Formula	Case	Functional	Remark	Result
isolated Co adatom on Ag(111) under 1.5% biaxial compressive strain	-	transition-state theory on RPBE with r²SCAN+rVV10's prefactor	not checked against measurements; only a scale, as the barrier is under 3 kT	jump rate per path along the easiest diffusion direction at 25 °C 3.8e+11 s⁻¹; jump rate per path along the easiest diffusion direction at 100 °C 5.3e+11 s⁻¹; jump rate per path along the easiest diffusion direction at 250 °C 7.9e+11 s⁻¹; jump rate per path along the easiest diffusion direction at 400 °C 9.8e+11 s⁻¹
amorphous Ga-Zn mixed oxide with a molar Ga-to-Zn ratio of 2:1	O atom (bonded to 3 Ga at 1.86 to 1.91 Å), defect-free, quenched sample 3	DFT (r2SCAN)	such values missed their lab check; a learned potential made the glass	¹⁷O QCC (C_Q) 5.23 MHz; asymmetry ηQ of the quadrupole coupling tensor 0.39
TS-2 of aqueous HF attack cleaving the Si–Si bond in Si(OH)3-SiF3, a silicon cluster model	3 further explicit waters, etchant at 1 mol/L, associative path; at this point: Si-Si breaks	ωB97M-V/SMD//B3LYP-D4	-	WBI(Si–Si_leaving) 0.36; charge of the central Si in Knizia's intrinsic atomic orbital scheme 1.83 e; IAO partial charge of the leaving silicon atom 1.17 e
chlorine-passivated Ge(100)-2×1 surface with a single Cl on every dimer atom	O atom (in O4Ru; bonded to Ru, and to 2 Ge of the surface) of reacted RuO4 (inserted into a surface bond), coverage 0.78 per nm²	r²SCAN+rVV10	other products may be lower	length of the O–Ru bond 2.10 angstrom; shortest adsorbate–surface O–Ge distance 1.84 angstrom; distance from O to the farthest surface Ge atom bonded to it 1.86 angstrom; vertical offset Δz from the highest non-H atom of the pre-adsorption surface -2.0 angstrom
amorphous phase of In-Ga-Zn-O with 5:1:3 cation stoichiometry	Ga atom (neighbours O at 1.81, 1.87, 1.87, 2.01 and 2.20 Å; nearest metal Zn at 2.82 Å), defect-free, quenched sample 6	r²SCAN ΔSCF	not checked against measurements; a learned potential made the glass	Ga 2p core-level shift (CLS) from the mean Ga binding energy in the pristine film -0.11 eV
HfS2 (P-3m1) with Ta on 4.17% of the Hf sites (6.2×10²⁰ cm⁻³)	bulk layered crystal, periodic array of neutral dopants, at the undoped r2SCAN+rVV10 lattice, site symmetry -3m	r²SCAN+rVV10	not checked against measurements; another form is close in energy, and other methods may prefer it	relative change in lattice parameter perpendicular to c at zero stress -0.283 %; lattice strain Δa/a0 normalised by the number of dopant atoms per unit volume -2.96 Å³; computed bandgap shift caused solely by the dopants' lattice strain -0.019 eV
shorted Hf0.5Zr0.5O2 FeCAP (Pca21 phase, (001) orientation) with TaC(110) on both sides	8 cation planes thick, ordered alloy, rock-salt TaC strained to fit the film, abrupt single-domain model, polarization counted from cubic fluorite	TASK on r²SCAN+rVV10 geometries	not checked against measurements	out-of-plane E-field in the film (negative if depolarizing) -7.1 MV/cm
missing O atom with 2 F atoms added, near the boundary of amorphous La2O3 on amorphous SiO2	1.8 Å into the amorphous La2O3 from interface 1	DFT (r2SCAN)	one site in one model; the defect moves or rebonds away from this site; a lower structure may be missing; includes a wider rearrangement of the stack; not checked against measurements	binding energy, positive = bound, referenced to 2 separate F interstitial atoms 5.2 Å into the amorphous La2O3, at EF = EV(a-La2O3) 1.77 eV; BE (positive if bound) vs. 2 separate interstitial F 5.2 Å into a-La2O3, EF at the a-La2O3 gap centre 0.13 eV